Computed values

Crystal; Space group; Theory; Net magnetic moment [μB/atom]
IrGa3; P42/mnm; r2SCAN meta-GGA; 0.00
tetragonal Rb2Cu2TiS4; P42/mcm; r2SCAN meta-GGA; 0.00
Ge3Sb2Te5I2; P-3m1; r2SCAN+D4; 0.00
Ba4CdGe6; P-6m2; DFT (PBE); 0.00
trigonal NaZn3ScO5; P3m1; HSE06 hybrid DFT; 0.00
rhombohedral LuInS2; R-3m; r2SCAN meta-GGA; 0.00
cubic Cs2TlAlF6; Fm-3m; r2SCAN meta-GGA; 0.00
orthorhombic SrAg; Pnma; r2SCAN+rVV10; 0.00
tetragonal CsRh2Cd4; P4/mmm; r2SCAN meta-GGA; 0.00
triclinic Cs2AlBS4; P-1; r2SCAN meta-GGA; 0.00
cubic Zr3AsSe3; Pm-3m; r2SCAN meta-GGA; 0.00
CsMo3S3; P63/m; DFT (PBE); 0.00
Hg3Pb; Pm-3m; r2SCAN meta-GGA; 0.00
trigonal LiHgAlF6; P-31c; r2SCAN meta-GGA; 0.00
cubic TlBiS2; Fd-3m; r2SCAN+rVV10; 0.00
rhombohedral K2Zn(CO3)2; R-3m; r2SCAN meta-GGA; 0.00
cubic MgS2; Pa-3; r2SCAN+rVV10; 0.00
YHO; P4/nmm; r2SCAN meta-GGA; 0.00
NaNbF6; Fm-3m; r2SCAN+rVV10; 0.00
hexagonal NaHgP; P63mc; r2SCAN meta-GGA; 0.00
ScPt4Ag4; I4/mmm; DFT (PBE); 0.00
rhombohedral Ti2B2C; R-3m; r2SCAN meta-GGA; 0.00
monoclinic Li2GeO3; Cc; r2SCAN meta-GGA; 0.00
hexagonal NaSrSn; P63/mmc; r2SCAN+rVV10; 0.00